Simulation summary

crystal	symmetry	functional	calculated minimum direct band gap [eV]	calculated SOC-corrected band gap [eV]	calculated density [g/cc]	decomposition energy (negative if stable) [meV/atom]
trigonal In2TeO6	P321	r2SCANh	3.04	3.04	6.83	-101